Simulation summary

Tb2Pd2In [P4/mbm], (201) surface / the study of adsorption in HSE06+D4 (starting from r2SCAN's structures) / energy change on hydrogen adsorption using the HSE06 hybrid functional with Grimme's D4 dispersion -0.62 eV / energy change on sulfur adsorption using the HSE06 hybrid functional with Grimme's D4 dispersion -2.62 eV / E_ads(H) − E_ads(S) (HSE06+D4) 2.00 eV
Hf4NiN2(130) surface [Cmcm] / the study of adsorption in HSE06+D4 (starting from r2SCAN's structures) / energy change on hydrogen adsorption using the HSE06 hybrid functional with Grimme's D4 dispersion -1.35 eV / energy change on sulfur adsorption using the HSE06 hybrid functional with Grimme's D4 dispersion -3.95 eV / E_ads(H) − E_ads(S) (HSE06+D4) 2.60 eV
HfNiSi [Pnma], (101) surface / the study of adsorption in HSE06+D4 (starting from r2SCAN's structures) / energy change on hydrogen adsorption using the HSE06 hybrid functional with Grimme's D4 dispersion -1.14 eV / energy change on sulfur adsorption using the HSE06 hybrid functional with Grimme's D4 dispersion -3.57 eV / E_ads(H) − E_ads(S) (HSE06+D4) 2.43 eV
ordered Hf0.2Zr0.8C(001) surface [I4/mmm] / the study of adsorption in HSE06+D4 (starting from r2SCAN's structures) (remark: on one of two sides that nearly tie) / energy change on hydrogen adsorption using the HSE06 hybrid functional with Grimme's D4 dispersion -0.91 eV / energy of adsorption of OH from the D4-corrected HSE06 hybrid functional 0.28 eV / HSE06-D4 adsorption energy of H relative to that of OH -1.19 eV